Computed values

With TASK, we obtain for interstitial O near the interface of Al2O3 on cation-terminated In0.5Ga0.5As(001) (0.7 Å into the In0.5Ga0.5As from interface 2, the lower cation-terminated (001) face of In0.5Ga0.5As against Al2O3, bonded to 1 As + 1 In at charge +2, bonded to 1 Al + 1 Ga + 1 In at charge -2) (remark: one site in one model; includes a wider rearrangement of the stack; the defect moves or rebonds away from this site; a charge may be bound only by the small cell; its depth differs with its charge; the same calculation in HSE06 missed its lab check) a trap energy E_T − E_V for the 0/-2 transition, with respect to the In0.5Ga0.5As valence band of 0.31 eV.